Calculated properties

Compound & Symmetry & Theory & net magnetic moment μ [μB per atom] \\
\hline
MnO$_{5}$Se & #15 & r²SCAN+U & 0.00 \\
Cu$_{2}$AgNaSe$_{2}$ & #129 & r2SCAN & 0.00 \\